With r2SCAN, we obtain for Ba₃Ge₄Si₂ [#12] a nearest neighbours (Ge–Si) of 2.44 Å, a nearest neighbours (Ba–Ge) of 3.31 Å and a nearest neighbours (Ba–Si) of 3.34 Å. Calculations on Au₂AgPd₄ [#1] with r2SCAN yield a states at Fermi level with spin-orbit coupling of 0.76 per eV per atom. With r2SCAN, we obtain for Mn₆Ta₇ [#166] a states at the Fermi level of 0.82 per eV per atom. Calculations on Sc₂BiTl₃Te₆ [#12] with r2SCAN+rVV10 yield a mean electron effective mass of 0.30 electron masses.